Computed values

NiCl2(10-14) slab, ligand transfer Cl* + Zn(C2H5)2 → C2H5* + ZnCl(C2H5), which hands C2H5 to a top Ni atom (originally bonded to 5 Cl), 1.44 nm² cell | r²SCAN+rVV10 (remark: its electronic state is in doubt) | change in zero-point energy from the separated reactants to the separated products 0.01 eV